Simulation summary

We ran DFT-PBEsol on orthorhombic SbNbO4 in Pna21, #33 (ε_biax = +1% in the (001) plane) (remark: without LO-TO splitting) and found that its highest Γ-point phonon frequency is 878 cm⁻¹.
When trigonal ordered HgS0.5Se0.5 in P3m1, #156 is calculated with DFT-PBEsol, the density is 7.803 g/cm^3 and the ⟨dNN⟩ is 2.579 Å.
We ran PET-OMat-S (machine-learned potential) on monoclinic BaSr2Sn3O6 in C2, #5 (ε_biax = -3.6% in the (001) plane) and found that its V/N is 17.9 A^3/atom.
We ran DFT-PBEsol on a sheet of Mg2GeBr6 and found that its ionization energy is 6.38 eV.
We ran DFT-PBEsol on rhombohedral KNbO3 in R3m (at 2 GPa) and found that its relative volume variation is -1.396 %.
When Fe5Pt3Ni4 in Pm is calculated with DFT-PBEsol, the calculated VBM–CBM gap is 0.00 eV.
When monoclinic ordered PtNiSi0.5Ge1.5 in Pm, #6 is calculated with LAK, the density of states within about 0.2 eV of the Fermi energy is 0.345 states/eV per atom.
We ran HSE06@PBE on a sheet of CdSeMoO6 (both in-plane lattice constants changed by +0.5%) and found that its EA is 4.60 eV.
When trigonal ordered Cd0.5Zn0.5Te in P3m1, #156 is calculated with GLLB-SC, the directionally averaged hole effective mass (harmonic mean) is 0.235 m_e.
We ran PET-OMAD-S (machine-learned potential) on rhombohedral TiNbCSi in R3m, #160 and found that its V/N is 13.3 A^3/atom.
When trigonal Cs2CuAlCl6 in P-3m1, #164 is calculated with DFT-PBEsol, the me* is 0.46 m_e.
We ran DFT-PBE on a sheet of SnMgO2 (uniaxial ε = -1.5% along the shortest lattice translation) and found that its total energy per atom referenced to zero strain is 0.801 meV/atom and its σ2D (uniaxial, tensile positive) is -0.413 N/m.
We ran DFT (LDA) on monoclinic Ti4CN3 in C2/m, #12 (remark: doubtful: it includes the strain energy of another functional's geometry) and found that its formation energy from the elements is -1.88 eV per atom.
We ran DFT-PBE on rhombohedral TiVMoC2 in R3m, #160 and found that its ρλ along the c-axis is 13.53 10⁻¹⁶ Ω m².
We ran DFT-PBEsol on rhombohedral ordered Mg0.2Zn0.8S0.6Se0.4 in R3m, #160 (ε_biax = -1.6% in the (0001) plane) and found that its out-of-plane strain normal to (0001) is 1.098 %.
We ran DFT-PBE on orthorhombic Pt3Pd5 in Cmm2, #35 (ε_biax = +1% in the (001) plane) and found that its density of states within about 0.2 eV of the Fermi energy is 1.963 states/eV per atom.
When MgCdTe2 in R3m (+1.5% biaxial strain in the (0001) plane) is calculated with DFT-PBEsol (remark: doubtful), the direction-averaged optical dielectric constant is 7.099 and the long-wavelength index of refraction (isotropic average) is 2.664.
We ran HSE06@PBE on PbCdSeTe in R3m (+1.2% biaxial strain in the (10-10) plane) and found that its calculated VBM–CBM gap is 0.42 eV.
When triclinic Al2Ga4P3As3 in P1, #1 is calculated with DFT-r2SCAN, the longest As–neighbour distance in the first coordination sphere is 2.453 Å.
When cubic Nb2Cd3Sb4 in P-43m, #215 is calculated with MACE-MPA-0 (machine-learned potential), the V/N is 30.1 A^3/atom.
We ran DFT-r2SCAN on Ru2IrNiSi8 in P2/m (+0.5% biaxial strain in the (001) plane) and found that its density of states within about 0.4 eV of the Fermi energy is 0.394 states/eV per atom, its total energy per atom referenced to zero strain is 0.265 meV/atom and its mean in-plane stress (negative in compression) is 0.758 GPa.
We ran AM05 on WTa3Si2Ge2 in Pm (remark: doubtful: it includes the strain energy of another functional's geometry) and found that its formation energy from the elements is -0.21 eV per atom.
We ran DFT-PBE on trigonal NbSiC2 in P3m1, #156 (ε_biax = -1% in the (0001) plane) and found that its total energy per atom referenced to zero strain is 3.464 meV/atom and its mean in-plane stress (negative in compression) is -4.009 GPa.
We ran PET-OMat-S (machine-learned potential) on orthorhombic ordered TiTaSi1.5Ge0.5 in Pmm2, #25 and found that its lowest optical phonon frequency at Γ (imaginary shown as negative) is 77.59 cm⁻¹.